Computed values

Compound  Space group  System  Theory  Remark  Result
an intermediate of the gas-phase oxidative addition Ru(chd)(CO)2 + HCl → RuH(chd)Cl(CO)2  -  singlet, with both the old and the new bonds; chd: 1,3-cyclohexadiene  ωB97X-D3(BJ)  -  Cl-H distance (bond that the reaction breaks) 1.33 Å; Cl-H Mayer bond order (bond that the reaction breaks) 0.80; Ru-Cl distance (bond that the reaction forms) 2.69 Å; Ru-Cl Mayer bond order (bond that the reaction forms) 0.33; Ru-H distance (bond that the reaction forms) 2.04 Å; Ru-H Mayer bond order (bond that the reaction forms) 0.14
gaseous GeMeI3  -  name: triiodo(methyl)germane  CCSD(T)//ωB97X-D3(BJ)  not checked against measurements; probably a little low, as the bonds to iodine come out too short  vertical electron affinity 0.82 eV; anion vertical detachment energy 2.65 eV
initially unpassivated InP(110) with chlorine adsorbed to an areal density of 8.2 atoms/nm²  -  removal of one surface atom as InCl(g), 1.47 nm² cell  HSE06//r2SCAN+rVV10  not checked against measurements; a rebuilt layer, which a real surface needn't reach; an upper bound  removal energy (at the easiest site found, with any ligands taken from the surface) 1.63 eV
Al₂O₃  #167  corundum-type structure, in compression along [0001], other stresses relaxed  r²SCAN  -  transverse strain (perpendicular to the load and to [2-1-10], at 0.8% compressive strain) 0.2 %; transverse strain (perpendicular to the load and to [2-1-10], at 2% compressive strain) 0.4 %; transverse strain (perpendicular to the load and to [2-1-10], at 4% compressive strain) 0.8 %; transverse strain (perpendicular to the load and to [2-1-10], at 6% compressive strain) 1.3 %; transverse strain (perpendicular to the load and to [2-1-10], at 8% compressive strain) 1.8 %; transverse strain (perpendicular to the load and to [2-1-10], at 10% compressive strain) 2.3 %